Al4P3Sb2Sc (P1) was studied in hybrid DFT (HSE06) (remark: doubtful: it includes the strain energy of another functional's geometry), where its energy of mixing from ScAl4P5 and ScAl4Sb5 in the I-4 structure equals 38.95 meV/atom.

Within HISS, Al4P2Sb3Sc (P1) (remark: doubtful: it includes the strain energy of another functional's geometry) is found to have an energy of mixing from ScAl4P5 and ScAl4Sb5 in the I-4 structure of 44.81 meV/atom.